Crystal, Space group, Theory, Result
Mg2VAu8, C2/m, r2SCAN, EFG asymmetry parameter η at the Mg site 0.19; V-site V_zz 1.41 ×10²¹ V/m²; EFG asymmetry parameter η at the V site 0.57
TaNb2Pt3, Pmma, r2SCAN, EFG asymmetry parameter η at the Ta site 0.02; EFG asymmetry parameter η at the Nb site 0.67